borophosphosilicate glass with three B and two P to 14 Si (modelled as Si28B6P4O75), one H2O molecule, at one cell's bottleneck, in a ring of 6 Si, 1 B, 1 P and 8 O atoms, centred 2.13 Å from the nearest atom of the undisturbed glass, closest contact H to O 1.77 Å, at the transition state by r²SCAN+rVV10 (remark: the glass is a bond-switching model; a lower path may be missing) -> ω_harm of the guest (highest mode, fixed host) 3710 cm-1, 2nd highest guest harmonic frequency in the frozen-host approximation 3540 cm-1, 3rd largest harmonic wavenumber of the guest species with the host immobilized 1620 cm-1, 4th highest harmonic eigenfrequency of the guest with the glass immobilised 790 cm-1, 5th highest harmonic eigenfrequency of the guest with the glass immobilised 620 cm-1, 6th highest harmonic eigenfrequency of the guest with the glass immobilised 390 cm-1
C (Fd-3m), Al on C's site, charge +1, 2 unpaired electrons by HSE06 (remark: rough, as its spin state depends on the k-points) -> on-site IFC of Al (softest axis) 29.1 eV/Å², intermediate principal on-site spring constant k_mid of aluminum 29.1 eV/Å², maximum principal value of the onsite force-constant tensor Φii of the aluminum atom 42.6 eV/Å²
bare Pt(111), one impact of a neutral 6.8 eV Xe atom, incident at 45° from the normal, on a line that passes 0.70 Å from Pt at the top and 1.57 Å from Pt at the top, slab at 0 K by r²SCAN molecular dynamics (remark: not checked against measurements; one trajectory, not a mean) -> outgoing kinetic energy of the scattered xenon projectile 3.28 eV, fraction of incident energy retained by the reflected Xe 48.3 %, polar exit angle θf of scattered Xe, measured from the normal 45 degrees, total scattering angle of reflected Xe with respect to the incident beam direction 91 degrees
3R-MoS2 (R3m), Zr on Mo's site, with the pure elements as reservoirs by HSE06 (remark: a hybrid suits this metal reservoir poorly; not checked against measurements) -> formation energy with the Fermi level at midgap -1.31 eV, stable charge state q at midgap EF -2 e, defect formation energy at the valence band maximum (q = -1) -0.52 eV, defect formation energy at the valence band maximum (q = -2) 0.03 eV
pristine (100) facet of Cu, ordered monolayer of the phosphonic acid C10H6F17O3P (R-PO(OH)2 → RPO3H* + ½ H2, R = 1H,1H,2H,2H-perfluorodecyl), coverage 2.25 molecules nm⁻², 1 per surface cell by rev-vdW-DF2 -> gauche defect count of the molecular tails 0 per cell, average number of bonds between adsorbate and surface, Nb 4 per molecule, average O(molecule)–Cu(surface) bond distance 2.15 Å
dissociative ionization of gaseous N₂O into NO + N⁺ + 2 e⁻ by electron impact, parent molecule: nitrous oxide by PBE0-D3(BJ)//ωB97X-D3(BJ) -> thermochemical reaction threshold ΔE(0 K) 19.81 eV
vapor-phase ligand metathesis of ZrF₄ with AlI₃ giving ZrF₃I and AlFI₂ by ωB97X-D3(BJ) -> length of the reacting Zr–F bond in the first reactant 1.90 Å, Mayer bond order in reactant 1 of the Zr–F bond involved in the reaction 0.92, Zr Hirshfeld charge (first reactant) 1.06 e, length of the reacting Al–I bond in the second reactant 2.43 Å, second-reactant Mayer bond order for the Al–I bond that undergoes reaction 1.29, Hirshfeld charge on Al in the second reactant 0.35 e
Al(CH3)2F adsorbed on Rh(211) by r²SCAN+rVV10//rev-vdW-DF2 (remark: the same calculation in rev-vdW-DF2 missed its lab check; some starts fell apart, so it may be short-lived; the slab's lower magnetic state isn't used) -> adsorption energy ΔE_ads (exothermic negative) -2.77 eV, formation energy relative to Al(s), CH₄(g), HF(g) and H₂(g) -2.77 eV
cyclo[C(CHCH₂)CHCHCHCH]* + O* → cyclo[C(CHCH)CHCHCHCH]* + OH* on Ir(211) by r²SCAN+rVV10//rev-vdW-DF2 (remark: the same calculation in rev-vdW-DF2 missed its lab check) -> reaction barrier referenced to the separately adsorbed reactants 1.55 eV
fluorinated β-Ga2O3(010), with 11.6 F per nm², reaction Ga* + 3 F* + HNMe2(g) → Ga vacancy + GaF2(NMe2)(g) + HF(g) at a top Ga atom (originally bonded to 3 F and 2 O), 1.37 nm² cell by rev-vdW-DF2//r²SCAN+rVV10 (remark: r2SCAN+rVV10 missed its lab check on which materials etch; the surface is metastable, as it has a lower form) -> ΔE_overall per atom removed 4.17 eV
α-AlF3(01-12) with one added AlF3 unit, ligand transfer F* + TiCl4 → Cl* + TiFCl3, which hands Cl to the added Al atom (originally bonded to 5 F), 1.92 nm² cell by ωB97M-V//r²SCAN+rVV10 (remark: r2SCAN+rVV10 missed its lab check on barriers; a higher saddle may lie on the way; a lower path may exist; the barrier may be largely the molecule's release from another site) -> Ea from the adsorbed state 1.72 eV, ETS relative to the separated reactants 0.12 eV, reverse barrier height referenced to the adsorbed products 1.79 eV, overall energy barrier, desorption included (largest energy rise from any state to any later state) 1.72 eV
free-standing (100) slab of nonpolar orthorhombic (Pbcn) HfO₂ with 6 cation layers, -1.5% biaxially strained bare slab, indexed to a 4.9 × 5.7 × 5.2 Å cell by r²SCAN+rVV10 (remark: not checked against measurements) -> in-plane normal stress of the equally strained bulk along the 5.13 Å lattice vector (positive in tension) -3.13 GPa, in-plane σ_bulk perpendicular to the 5.13 Å cell edge at the same strain (σ > 0 in tension) -1.94 GPa, magnitude of the in-plane shearing stress parallel to the cell's 5.13 Å side in a bulk crystal under identical strain 0.00 GPa, surface stress along the 5.13 Å cell edge (tensile positive) -3.16 N/m, in-plane surface stress normal to the 5.13 Å lattice vector (positive = tensile) 0.12 N/m, magnitude of the surface shear stress along the 5.13 Å cell edge 0.00 N/m
the aqueous conversion of [Zn(C7H6N2)(OH)(H2O)2]⁺ (tetrahedral, singlet, ligand bound by 1 ring N, protonated at ring N) to [Zn(C7H6N2)(OH)(H2O)3]⁺ (trigonal bipyramidal, singlet, ligand bound by 1 ring N, protonated at ring N), balanced by liquid water; ligand, in any protonation state: benzimidazole by LC-ωPBE-D3(BJ)/SMD//B3LYP-D4 with no outer waters (remark: not checked against measurements) -> standard Gibbs free energy change at 25 °C 10.4 kJ/mol
amorphous SiO₂ with 4.1 OH/nm², BCl3 adsorbed, cell footprint 1.45 nm² by r²SCAN+rVV10 (remark: one patch of a glass that a learned potential made; the slab has a lower form) -> shortest distance from the molecule's B to the surface's O 1.53 Å, shortest distance from the molecule's Cl to the surface's H 2.31 Å, maximum adsorption-induced B–Cl bond stretching in the molecule 9 %, net Bader charge of the adsorbed molecule 0.01 e
Mo3Si (Pm-3n), off-center N on Si's site by r²SCAN + defect scattering theory (remark: not checked against measurements) -> Δρ0/c in the dilute limit 13.9 μΩ cm per at.%
an isolated pair of neutral Sr and Pd atoms, lowest electronic state found, spin-unrestricted by scalar-relativistic r²SCAN -> ⟨S^2⟩ at 0.7 Å separation 2.01, ⟨S^2⟩ at 0.8 Å separation 0.00, ⟨S^2⟩ at 0.9 Å separation 0.00, ⟨S^2⟩ at 1 Å separation 0.00, ⟨S^2⟩ at 1.1 Å separation 0.00, ⟨S^2⟩ at 1.2 Å separation 0.00
GeO₂ layer on the (110) surface of germanium, Ge atom (bonded to 3 O at 1.75 to 1.78 Å and 1 Ge at 2.44 Å; 0.9 Å into the amorphous GeO2 from the interface) in a stack by r²SCAN ΔSCF on HSE06 geometries (remark: atoms' shifts narrowly missed their lab check; one small model of the interface; includes this model's interface dipole) -> Ge 2p core-level shift with respect to the mean binding energy in the germanium interior 1.26 eV
the gas-phase reaction NH3 + SiCl(OSiH3)3 → HCl + Si(NH2)(OSiH3)3, second reactant: a molecular model of a chloride; surface modeled: silica by PW6B95-D3(BJ)//ωB97X-D3(BJ) (remark: not checked against measurements) -> ΔH_rxn at 298 K 31.2 kJ/mol
a free-standing (001) film of 6 cation layers cut from polar orthorhombic (Pca21) Hf0.5Zr0.5O2, polar axis c, Hf and Zr in alternate planes, with 1 × (O replaced by N on the positive face and H⁺ added on the negative face) per 26 Å² cell by one-shot HSE06 on r²SCAN+rVV10 orbitals and geometries (remark: not checked against measurements; sensitive to the arrangement of H; the k-mesh can miss a band edge) -> ionisation potential at the positive polar surface 8.16 eV, ionization potential of the negatively polarized surface 6.63 eV, electron affinity χ of the positively poled surface 3.46 eV, electron affinity χ of the negatively poled surface 1.92 eV, computed Eg (counting any surface states) 4.71 eV
gallium zinc oxide (amorphous, 2 Ga per 1 Zn), O atom (bonded to 2 Ga and 2 Zn at 1.96 to 2.13 Å), pristine structure from quench run 2 by HSE06 on r²SCAN geometries (remark: such values missed their lab check; a learned potential made the glass) -> ¹⁷O QCC (C_Q) -3.03 MHz
orthorhombic titanium disilicide (TiSi₂) (Fddd), freestanding 0.64-nm-thick (001)-oriented thin film, short axis a, long axis c, 3 layers of atoms, ordered N adsorption on the top surface only, areal density 5.1 at./nm², temperature 300 K, transport direction [1-10] by PBEsol on rescaled r²SCAN geometries (remark: not checked against measurements) -> ballistic conductance per unit width at E − EF = -0.2 eV 3.08 G₀/nm, ballistic conductance per unit width at E − EF = -0.1 eV 2.63 G₀/nm, ballistic conductance per unit width at E − EF = +0.1 eV 3.34 G₀/nm, ballistic conductance per unit width at E − EF = +0.2 eV 4.22 G₀/nm
carbon at the coincidence-lattice interface of copper (111) with the titanium-terminated (111) face of TiN, A = 0.66 nm² per solute, coincidence lattice of 4:3 surface meshes, azimuthal rotation 30°, TiN strained by -2.4% and -2.4% by RPBE (remark: the same calculation in r2SCAN missed its lab check; an idealized interface, with no sites tried inside the TiN; the conductor would break within itself first) -> Rice-Wang strengthening energy per solute atom (positive = strengthening, negative = embrittling), solute remaining on the Cu surface 2.00 eV
C vacancy near the interface of SiO2 on 4H-SiC(11-20), 4-fold Si-coordinated site in 4H-SiC, 2.2 Å away from interface 2 by HSE06 (remark: one site in one model; one charge is only metastable; the defect moves or rebonds away from this site; this method missed its lab check) -> Et − Ev (0/-2), 4H-SiC 3.27 eV, 0/-2 ionization level below the CBM of 4H-SiC -0.14 eV, E(0/-2) − EV, with EV of amorphous SiO₂ 5.39 eV, (0/-2) charge transition level below the CBM of amorphous SiO₂ 2.09 eV
trigonal Ni₂Al₃ (P-3m1), interstitial oxygen (Oᵢ) diffusion, highest-energy transition state of (001) in-plane migration, O with 2 Al and 1 Ni neighbors by r2SCAN -> ħω of O (softer of two modes perpendicular to the path, fixed host) 46 meV, ħω of O (stiffer of two modes perpendicular to the path, fixed host) 84 meV
Rh(acac)3 adsorbed on Si-terminated MnP-type RhSi(011) (axes b < a < c) precovered with 2.5 N(CH3)2 per nm², 1.58 nm² cell, acac: acetylacetonate by RPBE//rev-vdW-DF2 (remark: the same calculation in rev-vdW-DF2 missed its lab check on clean surfaces) -> adsorption energy ΔE_ads (exothermic negative) 0.71 eV
amorphous InGaZnO4 (cooled at 3 K/ps), In atom (bonded to 6 O; to 5 O without the defect; 3.51 Å from the defect) at an O vacancy (charge +2; the missing O was bonded to 2 In, 1 Ga and 1 Zn; nearest metals In at 2.0 Å, Zn at 2.1 Å, Ga at 2.3 Å, In at 2.8 Å and In at 2.8 Å) by r2SCAN (remark: not checked against measurements; a learned potential made the glass; includes a lasting rearrangement of the glass; without the cell's charged background, about 0.2 eV higher per unit of positive charge; with the core hole its sign may differ) -> ΔEB(In 1s, initial state) with respect to the pristine-film In average -0.06 eV, initial-state In 1s core-level binding energy shift relative to the same atom in the defect-free structure -0.21 eV
the aqueous cleavage of the Ge-H bond of Ge(GeH3)2(OH)-H (a cluster model of germanium) by HF, 3 further explicit waters, etchant at 1 mol/L, direct path with no adduct by ωB97M-V/C-PCM//B3LYP-D4 (remark: this method missed its lab check) -> ΔG of the reactant complex vs. separated reactants (25 °C) 25.3 kJ/mol, Gibbs energy of activation Δ‡G from separated reactants (germanium–fluorine bond formation, germanium–hydrogen bond cleavage and hydrogen transfer, T = 25 °C) 129.0 kJ/mol, product-complex free energy at 25 °C, referenced to the free reactants 0.3 kJ/mol
diamond cubic silicon, sodium interstitial defect (Naᵢ) by HSE06 (remark: a lower state may be missing; this method missed its lab check) -> highest stable charge state 1 e, lowest stable charge state 0.00 e
Mg_ad on free-standing ML h-BN by HSE06 (remark: such sites, shapes and spins missed their lab check) -> net spin magnetic moment (q = +1) 1 μB, nearest-neighbour Mg–N distance in charge state +1 2.47 Å, Bader net charge on magnesium in charge state +1 0.98 e, net spin magnetic moment (q = 0) 0.0 μB
Σ41 (540)[001] symmetric tilt grain boundary in fcc Ag by r2SCAN (remark: not checked against measurements) -> bulk W_sep on the GB planes 2.18 J/m^2
*Al(CH₃)₂Cl → *Al(CH₃)₂ + *Cl over W(110) by rev-vdW-DF2 (remark: it probably has a faster way to split) -> stretched Al-Cl bond length in the TS geometry (bond breaking) 2.73 Å, ν‡ (magnitude of the imaginary frequency, fixed slab) 40 cm-1, net atomic Bader charges summed over the adsorbate in the transition state -0.10 e, ZPE(TS) − ZPE(reactant state) -0.01 eV
Al2O3 on cation-terminated In0.5Ga0.5As(001), O vacancy (charge +2; 3.3 Å into the amorphous Al2O3 from the interface; nearest its centre are Al at 2.2 Å, O at 2.5 Å and Al at 2.5 Å) in a stack by PBEsol on HSE06 geometries (remark: atoms' shifts narrowly missed their lab check; one small model of the interface; the alloy is an ordered stand-in) -> initial-state Al 2p BE with the defect minus that without it, for one atom 2.2 Å from the defect center 0.94 eV, initial-state O 1s BE shift due to the defect for the atom with the lower of 2 distinct values 2.5 Å from its center 0.63 eV, defect-induced O 1s core-level binding energy shift (initial-state approximation, single atom at 2.5 Å from the defect centre, higher-valued of 2 groups there) 0.90 eV, initial-state Al 2p BE with the defect minus that without it, for one atom 2.5 Å from the defect center 0.84 eV, initial-state O 1s BE with the defect minus that without it, for one atom 2.6 Å from the defect center 0.96 eV, initial-state O 1s BE shift due to the defect for the atom with the lower of 2 distinct values 2.7 Å from its center 0.88 eV